First-principles data

LuBaF5 (P4/mmm) was studied in PBEsol (remark: without LO-TO splitting), where its highest optical phonon frequency at Γ equals 441 cm-1.
Au5Pt (Cmmm) ((100) biaxial strain, ε = -2.4%) was studied in EAM (force field) (remark: without LO-TO splitting), where its highest optical phonon frequency at Γ equals 134 cm-1.
Al3BN3P (P3m1) was studied in r2SCAN (remark: without LO-TO splitting), where its highest optical phonon frequency at Γ equals 905 cm-1.
Within r2SCAN, Ca4PCl5 (C2/m) (under uniaxial strain of +2% in the [100] direction, other dimensions fixed) (remark: without LO-TO splitting) is found to have a highest optical phonon frequency at Γ of 295 cm-1.
Within r2SCAN, InAlS2 (I4/mcm) (remark: without LO-TO splitting) is found to have a highest optical phonon frequency at Γ of 520 cm-1.
Within PBEsol, atokite (SnPd3) (remark: without LO-TO splitting) is found to have a highest optical phonon frequency at Γ of 207 cm-1.
MoMgCl6 (R-3) was studied in PBEsol (remark: without LO-TO splitting), where its highest optical phonon frequency at Γ equals 345 cm-1.
Zn2PtCa (P4/mmm) was studied in BLYP (remark: without LO-TO splitting), where its highest optical phonon frequency at Γ equals 210 cm-1.